First-principles data

We ran r2SCAN+rVV10//rev-vdW-DF2 on the reaction Ru(cymene)(chd)* → Ru(cyclo[C(C(CH3)2)CHCHC(CH3)CHCH])(chd)* + H* on Ru(0001) precovered with 0.6 cymene per nm² (1.59 nm² cell, chd: 1,3-cyclohexadiene, cymene: p-cymene) (remark: the same calculation in rev-vdW-DF2 missed its lab check on clean surfaces' barriers) and found that its reaction barrier measured from the adsorbed reactant is 0.25 eV and its ΔETS relative to the clean surface (gas-phase reference for both) is 0.40 eV.